Computed values

Al₄BaO₇ (Pnma), at 300 kelvin by r2SCAN => 3rd-order/2nd-order force ratio in percent for thermal displacements with classical statistics 15, Γ_4ph as a percentage of Γ_total for heat-carrying phonons 11, percentage contribution of tunneling to thermal conductivity 32
SrSbF₅ (Pbcm) by r2SCAN => position of the strongest infrared absorption band 301 1/cm, intensity of the strongest IR band 319 km/mol, total infrared absorption intensity 1971 km/mol, highest polar LO phonon frequency 553 1/cm
NiNbB (Cmcm) by r2SCAN => single-axis rms displacement u_rms (Nb, 0 K) 0.030 angstrom, single-axis rms displacement u_rms (Ni, 0 K) 0.043 angstrom, single-axis rms displacement u_rms (B, 0 K) 0.053 angstrom
Ge₂Sb₂Se₅ (P-3m1), electrons in the conduction band by r2SCAN + spin-orbit coupling (remark: The undoped crystal's own electrons and holes change the coefficient by 10 μV/K or more up to 10²⁰ per cm³ at 300 K, up to 10²⁰ at 600 K and up to 10²¹ at 900 K, and the second set's often at heavier doping and lower temperature too. Those values hang on the overlap, and on giving electrons and holes the same relaxation time. r2SCAN can close a real gap. HSE06 gives these bands no gap) => thermoelectric power (TEP) at 900 K with doping of 1e+18 per cubic centimetre -29 μV K⁻¹, thermoelectric power (TEP) at 900 K with doping of 1e+19 per cubic centimetre -31 μV K⁻¹, thermoelectric power (TEP) at 900 K with doping of 1e+20 per cubic centimetre -49 μV K⁻¹, thermoelectric power (TEP) at 900 K with doping of 1e+21 per cubic centimetre -75 μV K⁻¹
TaCaBaN₃ (Cmcm) by r2SCAN (remark: has imaginary modes) => largest imaginary phonon frequency -77 1/cm, max. phonon frequency 834 1/cm, highest zone-centre LO frequency 832 1/cm
AlGaO₃ (R32) by r2SCAN => maximum e33 over all directions 0.26 C/m², highest longitudinal piezoelectric charge constant d 1.0 pC/N, maximum shear piezoelectric charge constant 2.0 pC/N, absolute value of the hydrostatic piezoelectric charge coefficient 0.0 pC/N, maximum g33 over all directions 10.5 mV m/N, maximum thickness-mode electromechanical coupling coefficient k_t² 0.2 %
ordered Mg₀.₅Cd₀.₅O (R-3m), hole-type charge carriers by HSE06 + spin-orbit coupling => thermoelectric power (TEP) at room temperature with doping of 1e+18 per cubic centimetre 781 μV K⁻¹, thermoelectric power (TEP) at room temperature with doping of 1e+19 per cubic centimetre 583 μV K⁻¹, thermoelectric power (TEP) at room temperature with doping of 1e+20 per cubic centimetre 385 μV K⁻¹, thermoelectric power (TEP) at room temperature with doping of 1e+21 per cubic centimetre 193 μV K⁻¹
MnGeSe3 (R-3), at 300 K by r2SCAN+rVV10 => median phonon group velocity (heat-carrying modes, minimum-κ direction) 1.4 km/s, median lifetime of the phonons responsible for heat conduction along the hardest heat-flow direction 25 ps
vaterite calcium carbonate (C2/c) by r2SCAN (remark: has imaginary modes) => largest imaginary phonon frequency -62 1/cm, max. phonon frequency 1573 1/cm
ZrMgN₂ (R-3m) by r2SCAN => high-frequency dielectric constant ε∞ 7.69, ionic dielectric constant 41.6, refr. index 2.77, birefringence Δn 0.416, electronic zero-frequency reflectivity R(0) 0.221, optical polarizability 7.56 Å³ per formula unit
Rb3Sb2Br9 (P-3m1) by r2SCAN + spin-orbit coupling => Seebeck coefficient at zero doping and 900 K with 1/τ(E) ∝ DOS(E) 232 μV K⁻¹
La3CuO6 (P2/m) by r2SCAN => electron polaron coupling constant α 4.02, binding energy of the electron polaron 226 meV, Fröhlich electron-phonon coupling parameter for holes 3.71, stabilisation energy of the hole polaron 209 meV, hole effective mass including the polaron correction 6.3 m₀, mean polar LO phonon energy 54 meV